Within GGA-PBEsol, the (010) surface plane of ZnMoO4 (zinc molybdate) (P21/c) (10.2 Å film) is found to have a γ_surf of 0.26 J/m2.
Within DFT-LDA, In3Pt5 (Pbam) is found to have a DOS near E_F (about ±0.4 eV) of 0.330 states/eV per atom.
Within vdW-DF3-opt2, the (110) surface of Ba2V2O7 (C2/m) (18.5 Å film) is found to have an E_vac − E_CBM of 2.39 eV.
Within HSE06 hybrid DFT, an Au2CaGaGe(100) slab (P4/nmm) (4.3 Å film) (remark: doubtful: it includes the strain energy of another functional's geometry) is found to have a γ_surf of 0.75 J/m2.
Within GGA-PBEsol, a (110) film of MoMn2Al (about 8 Å thick, with In for the outermost Al) is found to have a net spin moment of 0.57 μB/atom.
a HfNbTa(11-20) slab (P3m1) (7.0 Å film) was studied in r2SCAN meta-GGA, where its average distance from each atom to its closest neighbor equals 2.776 Å, its z_max − z_min of the slab's atomic positions equals 4.600 Å and its smallest interatomic separation equals 2.719 Å.
The (11-20) surface plane of SrTiO3 (STO) (R-3) (5.4 Å film) was studied in HISS, where its computed E_g equals 5.90 eV. Experimentally, bulk SrTiO3 (Pm-3m) has a band gap of 3.2 eV (bulk).
CrNi5 (P-62m) was studied in MEAM (force field), where its V/N equals 11.1 Å³/atom.